{"formula": "Ir(111), with a quarter layer of O in fcc hollows (2×2)", "case": "surface Ir atom (bonded to O and 9 Ir, and to C of the adsorbate; 1.0 Å below the adsorbate-free surface's top heavy atom) beside intact adsorbed CoCp(CO)2, coverage 0.98 per nm²", "xc": "r2SCAN on r2SCAN+rVV10 geometries", "remark": "at best metastable, as a reacted form is lower; a bond of the surface opens", "Bader charge of Ir (ground state) [e]": 0.28, "Bader charge of Ir (with the core hole, counting its charge) [e]": 0.11}